Simulation summary

PBEsol run on HfNbC2 (I41/amd), on the lattice of HfZrC2 finished: average nearest-neighbor distance = 2.312 Å, average distance from the Nb site to its 6 nearest neighbors = 2.316 Å
r²SCAN run on B1 Nb1 V1 (P3m1), at the lattice parameters of NbVC finished: average nearest-neighbor distance = 2.134 Å, average distance from the B site to its 6 nearest neighbors = 2.160 Å
PBEsol run on calcite CaCO3 (R-3c), +3% uniaxial strain along [0001], other dimensions held finished: average nearest-neighbor distance = 1.512 Å, shortest center-to-vertex distance in the O coordination polyhedron = 1.296 Å, d_max from O to its first coordination shell = 1.296 Å
PBEsol run on As1 Ca3 Cl3 (Pm-3m), at the lattice parameters of Ca3PCl3 finished: average nearest-neighbor distance = 2.813 Å, average distance from the As site to its 6 nearest neighbors = 2.813 Å
PBEsol run on MgCNi3 (Pm-3m), -3% biaxial strain in the (001) plane, other dimensions held finished: average nearest-neighbor distance = 1.992 Å, shortest center-to-vertex distance in the C coordination polyhedron = 1.829 Å, d_max from C to its first coordination shell = 1.886 Å
r²SCAN run on Rb2NaRhF6 (Fm-3m), on the lattice of K2NaRhF6 finished: average nearest-neighbor distance = 2.193 Å, average distance from the Rb site to its 12 nearest neighbors = 2.944 Å
PBEsol run on Al1 Au2 Hf1 (Fm-3m), at the lattice parameters of HfAu2In finished: average nearest-neighbor distance = 2.895 Å, average distance from the Al site to its 8 nearest neighbors = 2.895 Å
PBEsol run on Hf2 N3 Ta1 (P-6m2), at the lattice parameters of TaNb2N3 finished: average nearest-neighbor distance = 2.199 Å, average distance from the Hf site to its 6 nearest neighbors = 2.236 Å
PBEsol run on cubic boron arsenide, (111)-plane biaxial strain: +2.4%, cell clamped out of plane finished: average nearest-neighbor distance = 2.078 Å, shortest center-to-vertex distance in the B coordination polyhedron = 2.078 Å, d_max from B to its first coordination shell = 2.108 Å
PBEsol run on Pt (Fm-3m), +3.6% shear strain between [110] and [001] finished: average nearest-neighbor distance = 2.735 Å, shortest center-to-vertex distance in the Pt coordination polyhedron = 2.735 Å, d_max from Pt to its first coordination shell = 2.806 Å
PBEsol run on molybdenum (Mo) (Im-3m), +3% [111] uniaxial strain, lateral dimensions fixed finished: average nearest-neighbor distance = 2.719 Å, shortest center-to-vertex distance in the Mo coordination polyhedron = 2.719 Å, d_max from Mo to its first coordination shell = 2.791 Å
PBEsol run on In2 Zn3 (R-3m), at the lattice parameters of Li3In2 finished: average nearest-neighbor distance = 2.763 Å, d_avg (Zn site to first-shell neighbours) = 2.934 Å
PBEsol run on Al1 B3 N4 (P-43m), [110], [001] shear strain component = +3.38% finished: average nearest-neighbor distance = 1.618 Å, shortest center-to-vertex distance in the B coordination polyhedron = 1.593 Å, d_max from B to its first coordination shell = 1.643 Å
PBEsol run on TiNb2N3 (P-6m2), on the lattice of TiW2N3 finished: average nearest-neighbor distance = 2.151 Å, average distance from the Nb site to its 6 nearest neighbors = 2.175 Å
PBEsol run on Nb2 Ta1 (I4/mmm), at the lattice parameters of TaMo2 finished: average nearest-neighbor distance = 2.741 Å, average distance from the Nb site to its 8 nearest neighbors = 2.745 Å
PBEsol run on Al1 B1 N2 (P-4m2), (110)-plane biaxial strain: +2%, cell clamped out of plane finished: average nearest-neighbor distance = 1.716 Å, shortest center-to-vertex distance in the Al coordination polyhedron = 1.868 Å, d_max from Al to its first coordination shell = 1.868 Å
r²SCAN run on cubic Na3SbSe4 (I-43m), +1.5% biaxial strain in the (001) plane, other dimensions held finished: average nearest-neighbor distance = 2.723 Å, shortest center-to-vertex distance in the Sb coordination polyhedron = 2.495 Å, d_max from Sb to its first coordination shell = 2.495 Å
PBEsol run on C2 Lu1 Ni1 (Amm2), at the lattice parameters of LaNiC2 finished: average nearest-neighbor distance = 1.857 Å, average distance from the Lu site to its 14 nearest neighbors = 2.907 Å
PBEsol run on magnesium germanium nitride (MgGeN2) (R-3m), +1.6% [0001] uniaxial strain, lateral dimensions fixed finished: average nearest-neighbor distance = 2.088 Å, shortest center-to-vertex distance in the N coordination polyhedron = 2.046 Å, d_max from N to its first coordination shell = 2.216 Å
PBEsol run on SrMg2As2 (P-3m1), on the lattice of CaMg2As2 finished: average nearest-neighbor distance = 2.720 Å, average distance from the Sr site to its 6 nearest neighbors = 3.081 Å
PBEsol run on Mo1 N1 W1 (R3m), at the lattice parameters of TaMoN finished: average nearest-neighbor distance = 2.170 Å, average distance from the W site to its 3 nearest neighbors = 2.168 Å
PBEsol run on zinc-blende cadmium telluride, (001)-plane biaxial strain: +3%, cell clamped out of plane finished: average nearest-neighbor distance = 2.858 Å, shortest center-to-vertex distance in the Cd coordination polyhedron = 2.858 Å, d_max from Cd to its first coordination shell = 2.858 Å
PBEsol run on Pt2 Y1 (Fd-3m), at the lattice parameters of LaPt2 finished: average nearest-neighbor distance = 2.897 Å, average distance from the Y site to its 16 nearest neighbors = 3.248 Å
PBEsol run on beta-silicon carbide, (001)-plane biaxial strain: -3.6%, cell clamped out of plane finished: average nearest-neighbor distance = 1.841 Å, shortest center-to-vertex distance in the C coordination polyhedron = 1.841 Å, d_max from C to its first coordination shell = 1.841 Å